{"compound": "rhombohedral InGaAsP", "space_group": "#160", "method": "HSE06", "mixing enthalpy with respect to R-3m InGaP2 and R-3m InGaAs2 [meV per atom]": 16.52}